Within MEAM (force field), Co₂Al₅ [P6₃/mmc] (ε_biax = +2.4% in the (0001) plane, all other strains zero) is found to have a strain energy of 10.90 meV atom⁻¹ and a direction-averaged in-plane stress σip (positive for tension) of 4.848 GPa. Fe₃Co₃Si₂ [R3m] (-1% equibiaxial strain in (0001)) was studied in MACE-MPA-0 (machine-learned potential), where its strain energy equals 3.381 meV atom⁻¹ and its direction-averaged in-plane stress σip (positive for tension) equals -4.979 GPa. Within GGA-PBEsol, Ag₃Al₅ [Amm2] (+0.75% [001] uniaxial strain) (remark: doubtful) is found to have a strain energy of 0.271 meV atom⁻¹. Within GGA-PBEsol, SiC [Imm2] (-3% biaxial strain in the (001) plane) is found to have a strain energy of 25.08 meV atom⁻¹ and a direction-averaged in-plane stress σip (positive for tension) of -12.27 GPa. Ti2CrN3 [C2/m] (+3% shear strain between [010] and [001]) was studied in PET-OMat-S (machine-learned potential), where its strain energy equals 3.090 meV atom⁻¹ and its stress in shear equals 3.784 GPa. Within SevenNet-l3i5+D3(BJ) (machine-learned potential), Ti₂Si₃C₅ [R3m] (+1.6% [1-100] uniaxial strain) is found to have a strain energy of 2.001 meV atom⁻¹ and a uniaxial stress (tension positive) of 3.604 GPa. HfZrNb₃CN₄ [Imm2] (-1% equibiaxial strain in (001)) was studied in PET-OMAD-S (machine-learned potential), where its strain energy equals 3.465 meV atom⁻¹ and its direction-averaged in-plane stress σip (positive for tension) equals -4.990 GPa. epsilon-indium monoselenide (ε_biax = +2% in the (0001) plane, all other strains zero) was studied in PBE+D3(BJ), where its strain energy equals 5.100 meV atom⁻¹ and its direction-averaged in-plane stress σip (positive for tension) equals 1.594 GPa.